Simulation summary

r²SCAN+rVV10 run on NH/TiN(111) (1 ML, adsorbed at the next-layer N sites), reaction N-H* + MoOCl4 → N-MoCl4(OH)*, A = 0.93 nm² per cell finished: d(H–O) of the new bond in the product = 0.97 Å, d(Mo–N) of the new bond in the product = 2.58 Å
r²SCAN+rVV10 run on OH/H-terminated Si0.5Ge0.5(100) (Si-OH and Ge-H on every dimer, alternating from side to side along the row), reaction O-H* + RuO4 → O-RuO3(OH)*, A = 1.22 nm² per cell (remark: one random arrangement of the alloy) finished: d(H–O) of the new bond in the product = 0.97 Å, d(Ru–O) of the new bond in the product = 2.10 Å
r²SCAN+rVV10 run on amorphous Al2O3 with 7.2 OH per nm², carrying the product of O-H* + RuCp2 → O-Ru(C5H5)* + CpH, reaction Ru(C5H5)* + H2 → RuH(C5H5)* + H* (with that H on an atom that held the fragment), 1.11 nm² cell (remark: one patch of a glass that a learned potential made; the slab has a lower form) finished: d(H–O) of the new bond in the product = 0.97 Å, d(Ru–H) of the new bond in the product = 1.66 Å
r²SCAN+rVV10 run on disordered RuO2 layer on Ru(0001), with 3.8 OH per nm² (a model of ruthenium's native oxide), reaction Ru(chd)(CO)3 → C9H7O3Ru* + H* (by C-H scission; Ru(chd)(CO)3 = tricarbonyl(1,3-cyclohexadiene)ruthenium), A = 1.57 nm² per cell (remark: one patch of a glass that a learned potential made) finished: d(H–O) of the new bond in the product = 1.01 Å